Computed values

GGA-PBEsol gives P at the Ir/TiN coincidence phase boundary with (111) planes facing each other and Ti-terminated TiN (1 solute per 1.02 nm², 16:13 surface unit cell match, twist angle 13.9°, TiN strain 0.8% and 0.8%) (remark: the same calculation in r2SCAN missed its lab check; an idealized interface, with no sites tried inside the TiN; the conductor would break within itself first) a Rice-Wang change in the work of separation per solute atom (negative if embrittling) (solute on the TiN fracture surface) of -2.12 eV.